{"compound": "TiN", "space_group": "Fm-3m", "system": "in tension along [111], other stresses relaxed", "method": "DFT-r2SCAN", "remark": "past the first instability in r2SCAN", "transverse strain along [11̄0] at 32.5% tensile strain [%]": -3.7, "transverse strain along [11̄0] at 35% tensile strain [%]": -3.7, "transverse strain along [11̄0] at 37.5% tensile strain [%]": -3.8, "transverse strain along [11̄0] at 40% tensile strain [%]": -3.8, "transverse strain along [11̄0] at 42.5% tensile strain [%]": -4.0, "transverse strain along [11̄0] at 45% tensile strain [%]": -4.1}
{"compound": "Ge(100)-(2×1) surface with two H per dimer (one on each atom) versus an amorphous SiO₂ surface with 4.1 OH sites per nm²", "system": "initial uptake of SiH3Cl with no inhibitor, 10 Pa precursor partial pressure", "method": "transition-state theory on HSE06-D3(BJ)//r2SCAN+rVV10 (no better than guessing on published processes)", "remark": "r2SCAN+rVV10 missed its lab check on sticking probabilities; first steps on ideal surfaces, not a film's selectivity; one patch of a glass that a learned potential made; the slab has a lower form; this approach missed its lab check on selectivity", "log10 of the ratio of the uptake rate on H-terminated Ge to that on SiO₂ at 400 °C": -4.6, "log10 of the ratio of the uptake rate on H-terminated Ge to that on SiO₂ at 500 °C": -3.8, "log10 of the ratio of the uptake rate on H-terminated Ge to that on SiO₂ at 600 °C": -3.1}
{"compound": "HfO₂(1̄11) (monoclinic, clean surface)", "system": "ordered monolayer of the carboxylic acid C7H6O2 (R-COOH → RCOO* + H*, R = phenyl, H* on a surface anion)", "method": "BEEF-vdW on rev-vdW-DF2 geometries", "remark": "this kind of calculation missed its lab check", "more stable of the coverages 2.29 and 4.58 by energy per molecule [molecules/nm²]": 2.29}
{"compound": "gas-phase reaction Rh(acac)(C2H4)2 → Rh(acac)(C2H4) + C2H4", "system": "acac: acetylacetonato", "method": "a collision-limit estimate on ωB97M(2)//PBE0-D3(BJ)", "remark": "not checked against measurements", "upper limit of log10 k∞ (k∞ in s⁻¹) at 200 °C": -1.4, "upper limit of log10 k∞ (k∞ in s⁻¹) at 300 °C": 2.2, "upper limit of log10 k∞ (k∞ in s⁻¹) at 400 °C": 4.7}
{"compound": "Si(001)–SiO₂ interface model 3", "system": "regular Si-Si bond with added 2 H (charge 0; 0.6 Å into the Si from the interface; nearest its centre are Si at 1.4 Å, O at 1.5 Å and O at 1.6 Å) in a stack", "method": "PBEsol on HSE06 geometries", "remark": "atoms' shifts narrowly missed their lab check; one small model of the interface; atoms move off their sites; a lower structure may be missing", "defect-induced Si 2p BE shift in the initial-state approximation (one atom, 4.7 Å from the defect center) [eV]": 0.09, "defect-induced O 1s BE shift in the initial-state approximation (one atom, 4.9 Å from the defect center) [eV]": 0.08, "defect-induced Si 2p BE shift in the initial-state approximation (one atom, 5.3 Å from the defect center) [eV]": 0.01}
{"compound": "diamond cubic Si", "system": "nearest-neighbor Ga_Si–Feᵢ pair, charge 0, spin 3/2, about C3v symmetry, nucleus: Si with 4 Si at 2.34 to 2.39 Å and 1 Fe at 2.45 Å, 2.45 Å from the atom with the most spin, mean of 3 alike", "method": "PBEsol on HSE06 geometries", "Voronoi atomic spin population ρ [electrons]": 0.054}
{"compound": "formation of AlF* and N(CH₃)₂* from Al(N(CH₃)₂)F* on the Al-terminated (110) facet of γ-phase TiAl", "method": "RPBE//rev-vdW-DF2", "activation barrier relative to the adsorbed reactant [eV]": 0.84}
{"compound": "CHCHCHCHC* → CHCHCHC* + CH* on Al/Ni-terminated NiAl(110)", "method": "optB88-vdW//rev-vdW-DF2", "remark": "the same calculation in rev-vdW-DF2 missed its lab check", "activation barrier relative to the adsorbed reactant [eV]": 1.56}
{"compound": "conversion of adsorbed AlH(CH₃)₂I and adsorbed TiI₃ into adsorbed Al(CH₃)₂I and adsorbed TiHI₃ on Al-terminated Al₃Ti(110)", "method": "r2SCAN+rVV10//rev-vdW-DF2", "remark": "this method puts whole depositions too far uphill; a bond is so stretched that an adsorbate may be little more than its pieces; an adsorbate has partly split", "ΔEr (each adsorbed species calculated separately) [eV]": -0.08}
{"compound": "gas-phase reaction SnH3(NEt2) → SnH3 + NEt2", "method": "r2SCAN-D4//PBE0-D3(BJ)", "remark": "not checked against measurements", "bond strength as the dissociation enthalpy at T = 298 K [kJ mol⁻¹]": 218.9}
{"compound": "dissociation of [BF(OH)₃]⁻ into [BOF(OH)₂]²⁻ and H⁺ in water", "method": "ωB97M-V/C-PCM//B3LYP-D4 with no outer waters and a literature proton hydration energy", "remark": "the same calculation in ωB97M-V/SMD missed its lab check", "pK_a at 25 °C": 37.3}
{"compound": "cubic intermetallic IrAl", "space_group": "No. 221", "system": "freestanding (110) thin film (t = 1.91 nm), 9 monolayers", "method": "DFT-r2SCAN", "electronic density of states at the Fermi energy, N(EF) [states/(eV atom)]": 0.203}
{"compound": "H-covered pseudomorphic Si₀.₇₅Ge₀.₂₅(001)-2×1 with the in-plane lattice of Si, film strain −1.0%", "system": "reaction H* + H* → H2(g) (recombinative desorption) at the two atoms of one dimer (Si-H and Si-H), 2.36 nm² surface cell", "method": "transition-state theory on HSE06-D3(BJ)//r2SCAN+rVV10", "remark": "r2SCAN+rVV10 missed its lab check on barriers; one random arrangement of the alloy", "log10(k/s⁻¹) at 400 °C": -5.8, "log10(k/s⁻¹) at 600 °C": -1.4, "log10(k/s⁻¹) at 800 °C": 1.4, "log10(k/s⁻¹) at 1000 °C": 3.3}
{"compound": "free-standing (10-11) film of 4 cation layers cut from hexagonal (P-3m1) La2O3", "system": "indices based on a 3.9 × 3.9 × 6.1 Å unit cell, bare surfaces", "method": "r2SCAN+rVV10", "remark": "not checked against measurements", "surface energy γ (mean of both faces) [J m⁻²]": 1.50, "energy relative to the bulk hexagonal (P-3m1) phase [meV per cation]": 641.8, "size of the vacuum-level shift from one face to the other [eV]": 0.01}
{"compound": "amorphous In-Zn oxide (In:Zn = 2:1)", "system": "In atom (neighbours O at 2.10, 2.14, 2.16, 2.20 and 2.21 Å; nearest metal Zn at 2.92 Å; 6.45 Å from the defect) at an O vacancy holding two H (charge +1; as two H on metals; the missing O was bonded to 2 In and 2 Zn; nearest metals Zn at 2.1 Å, In at 2.3 Å, In at 2.5 Å, In at 3.0 Å and Zn at 3.3 Å)", "method": "HSE06 on r2SCAN geometries", "remark": "a learned potential made the glass; the structure isn't a minimum in HSE06; this form is never the stable one in HSE06", "integrated s spin density within the atom's PAW sphere [electrons]": -0.001, "p-electron spin moment of the atom within its PAW sphere [electrons]": 0.000, "spin-up minus spin-down d occupation in the atom's PAW sphere [electrons]": 0.000}
{"compound": "clean GaAs(110)", "system": "neutral In atom on Ga's site, 1.35 nm² cell", "method": "rev-vdW-DF2//r2SCAN+rVV10", "remark": "r2SCAN+rVV10 missed its lab check", "surface segregation energy from the 6th atomic layer, negative if favorable [eV]": -0.22, "total-energy difference E_2nd layer − E_6th layer [eV]": -0.13, "ΔE_seg from layer 6 to layer 3, negative when the atom prefers layer 3 [eV]": -0.01, "energy change on moving the atom from the sixth to the fourth layer [eV]": -0.01}
{"compound": "interstitial Na atom in organosilicate glass (SiCOH) with 25% CH₂ bridges", "system": "mean over the most stable site of each cell", "method": "r2SCAN+rVV10 on r2SCAN geometries", "remark": "not checked against measurements; the glass is a bond-switching model; charge or spin leaves the guest in some cells", "ε(+/0) − Ev [eV]": 4.64}
{"compound": "hexagonal SiC", "space_group": "No. 186", "system": "double Shockley-type stacking fault (DSSF) with Zhdanov notation (6,2) on (0001), 4H structure, Zhdanov numbers read going to the Si-terminated face, 10×10²⁰ conduction electrons per cubic centimetre", "method": "DFT-r2SCAN", "remark": "not checked against measurements", "planar fault energy [mJ/m²]": -200}
{"compound": "amorphous In-Ga-Zn oxide (In:Ga:Zn = 4:2:3)", "system": "O atom (bonded to 1 In, 1 Ga and 1 Zn; 2.55 Å from the defect) at an O vacancy (charge +2; the missing O was bonded to 1 In, 1 Ga and 1 Zn; nearest metals Zn at 2.0 Å, Ga at 2.5 Å, In at 2.5 Å, Zn at 3.2 Å and Ga at 3.6 Å)", "method": "HSE06 on r2SCAN geometries", "remark": "such values missed their lab check; a learned potential made the glass", "¹⁷O NMR quadrupolar coupling parameter C_Q [MHz]": 5.65}
{"compound": "the gas-phase dissociative electron attachment e⁻ + GeCl2(py) → GeCl(py)⁻ + Cl", "system": "py: pyridine", "method": "PBE0-D3(BJ)//ωB97X-D3(BJ)", "remark": "not checked against measurements", "minimum energy thermochemically required for the reaction at 0 K [eV]": 3.02}
{"compound": "CaBe2Ge2", "space_group": "P4/nmm", "system": "r2SCAN structure", "method": "LAK + Boltzmann transport with a constant mean free path", "remark": "the same calculation in r2SCAN missed its lab check; so anisotropic that a polycrystal's value can lie far from the mean", "apparent carrier conc. n_Hall at 295 K (from magnitude of avg. RH) [×10²² cm⁻³]": 1.32, "Hall mobility per nm of mean free path at 295 K [cm2/V·s]": 2.20}
{"compound": "wurtzite AlN doped with 33.3% Sc on the cation sites", "system": "(0001) film, +1% biaxial strain, one Al₃₂Sc₁₆N₄₈ SQS", "method": "r2SCAN+rVV10", "average Born dynamical charge of Al transverse to the c axis [e]": 2.64, "mean BEC of Al along c [e]": 2.79, "average Born dynamical charge of Sc transverse to the c axis [e]": 2.99, "mean BEC of Sc along c [e]": 3.28, "average Born dynamical charge of N transverse to the c axis [e]": -2.76, "mean BEC of N along c [e]": -2.95}
{"compound": "gaseous SeHMe", "system": "name: hydrido(methyl)selenium", "method": "ωB97X-D3(BJ)", "selenium–hydrogen distance (centre to ligand) [Å]": 1.464, "Se–C separation [Å]": 1.946, "carbon–selenium–hydrogen angle [°]": 96}
{"compound": "ScF₃(100) (6-fold coordinated site)", "system": "reaction Sc(CH3)* + F* + Al(CH3)3(g) → Sc(CH3)2* + AlF(CH3)2(g) at a top Sc atom (originally bonded to 6 F), 1.62 nm² surface cell", "method": "r2SCAN+rVV10", "remark": "not checked against measurements", "energy change on ligand uptake [eV]": 0.77}
{"compound": "amorphous TiO₂ with 4.1 OH/nm²", "system": "reaction O-H* + MoO2Cl2 → O-MoO2Cl* + HCl at a full inhibitor layer of acetylacetone (enol) (bound by Hacac + OH* → C5H7O2* + H2O; 2.0 per nm²), less one molecule per cell,, cell footprint 1.46 nm², gas pressure set to 10 Pa", "method": "transition-state theory on HSE06-D3(BJ)//r2SCAN+rVV10", "remark": "not checked against measurements; from a constrained structure, not a true saddle; one patch of a glass that a learned potential made; with estimated vibrations", "lg(r_net / s⁻¹) per site, competing pathways excluded, T = 250 °C": 4.2, "lg(r_net / s⁻¹) per site, competing pathways excluded, T = 400 °C": 3.9, "lg(r_net / s⁻¹) per site, competing pathways excluded, T = 550 °C": 3.3}
{"compound": "bare Mo(110)", "system": "reaction MoCl4* → MoCl3* + Cl* (further dissociation; following MoCl5 → MoCl4* + Cl*; the grafted Mo is bonded to four Mo of the surface), 1.12 nm² cell", "method": "transition-state theory on r2SCAN+rVV10", "remark": "not checked against measurements", "log10(k/s⁻¹) at 100 °C": 9.9, "log10(k/s⁻¹) at 200 °C": 10.4, "log10(k/s⁻¹) at 300 °C": 10.8, "log10(k/s⁻¹) at 400 °C": 11.1}
{"compound": "the gas-phase reaction CoCp(C4H6) → Co(C4H6) + Cp", "system": "C4H6: butadiene", "method": "CCSD(T)//PBE0-D3(BJ)", "remark": "not checked against measurements; a ground state's spin is unsure; a large T1 diagnostic", "bond strength as the dissociation enthalpy at T = 298 K [kJ mol⁻¹]": 475.4}
{"compound": "P42/nmc tetragonal ZrO₂ containing 6.25% silicon on the metal sites", "system": "in-plane lattice fixed to the polar phase's (111) plane at +2% biaxial strain, most stable orientation of this phase, one Zr₃₀Si₂O₆₄ special quasirandom structure", "method": "DFT-r2SCAN", "remark": "not checked against measurements; the tetragonal cell is distorted, and is tetragonal only on average", "average high-frequency dielectric constant ε∞": 4.90}
{"compound": "cubic intermetallic Cu₄Al", "space_group": "No. 198", "method": "rev-vdW-DF2", "ΔHf [eV/atom]": -0.12}
{"compound": "Cu", "space_group": "Fm-3m", "system": "Mo-H pair (Mo on Cu's site and interstitial H), 108-site supercell, 4.04 Å apart, sharing 1 host neighbour, H beside 6 Cu", "method": "RPBE on rescaled r2SCAN geometries", "remark": "not checked against measurements", "binding energy (positive for attraction) [eV]": 0.064}
{"compound": "strained Al₀.₅Ga₀.₅N/GaN(0001) heterojunction with pseudomorphic Al₀.₅Ga₀.₅N", "system": "heterointerface 2, N-polar GaN(0001̄)/Al₀.₅Ga₀.₅N", "method": "TASK", "remark": "the alloy is an ordered stand-in; not checked against measurements", "conduction band offset (CBM of Al0.5Ga0.5N less that of GaN) [eV]": 0.71}
{"compound": "an isolated pair of neutral K and Zn atoms", "system": "lowest electronic state found, the interaction energy over the bare nuclei's repulsion", "method": "scalar-relativistic r2SCAN", "remark": "not checked against measurements", "screening function at r = 0.5 Å": 0.0663, "screening function at r = 0.6 Å": 0.0423, "screening function at r = 0.7 Å": 0.0279, "screening function at r = 0.8 Å": 0.0194, "screening function at r = 0.9 Å": 0.0141, "screening function at r = 1 Å": 0.0104}